Computed values

GGA-PBEsol run on Co6MgSi5Ge (P-6m2, No. 187) (remark: doubtful: the cell and its end members may not have kept one structure) finished: ΔE_mix vs. P6/mmm MgCo6Ge6 and P6/mmm MgCo6Si6 = 13.05 meV per atom